{"compound": "Ga1 La1 Pt1 Y1", "space_group": "Amm2", "method": "r²SCAN", "resistivity times mean free path along worst axis [×10⁻¹⁶ Ω m²]": 32.0}
{"compound": "Ca1 Pt2 Sn2", "space_group": "P21/m", "method": "r²SCAN", "resistivity times mean free path along worst axis [×10⁻¹⁶ Ω m²]": 36.8}
{"compound": "Au2 Zr1", "space_group": "I4/mmm", "method": "r²SCAN", "resistivity times mean free path along worst axis [×10⁻¹⁶ Ω m²]": 42.5}
{"compound": "V3NiRu2", "space_group": "Cmmm", "method": "r²SCAN", "resistivity times mean free path along worst axis [×10⁻¹⁶ Ω m²]": 27.9}
{"compound": "La1 S2 Sc1", "space_group": "R-3m", "method": "r²SCAN", "resistivity times mean free path along worst axis [×10⁻¹⁶ Ω m²]": 14.2}
{"compound": "Co3 In1 Ti2", "space_group": "P-3m1", "method": "r²SCAN", "resistivity times mean free path along worst axis [×10⁻¹⁶ Ω m²]": 27.6, "spin polarisation of current [%]": 99}
{"compound": "Ba1 Cu1 Rh2", "space_group": "R-3m", "method": "r²SCAN", "resistivity times mean free path along worst axis [×10⁻¹⁶ Ω m²]": 363}
{"compound": "Mo1 Nb3 V8", "space_group": "P3m1", "method": "r²SCAN", "resistivity times mean free path along worst axis [×10⁻¹⁶ Ω m²]": 29.5}
{"compound": "Al1 Fe2 Sc8", "space_group": "C2/m", "method": "r²SCAN", "resistivity times mean free path along worst axis [×10⁻¹⁶ Ω m²]": 48.6}
{"compound": "Ca6 Cu2 Sn1", "space_group": "Immm", "method": "r²SCAN", "resistivity times mean free path along worst axis [×10⁻¹⁶ Ω m²]": 54.8}
{"compound": "La1 Se3 Y2", "space_group": "Immm", "method": "r2SCAN+rVV10", "resistivity times mean free path along worst axis [×10⁻¹⁶ Ω m²]": 14.2}
{"compound": "Hg3 Tm1", "space_group": "P63/mmc", "method": "r²SCAN", "resistivity times mean free path along worst axis [×10⁻¹⁶ Ω m²]": 14.3}